First-principles data

| formula | symmetry | method | basal-plane hole effective mass [mₑ] | hole effective mass along [001] [mₑ] |
|---|---|---|---|---|
| Cs2PdBrCl5 | I4mm | r²SCAN+rVV10 | 2.6 | 1.4 |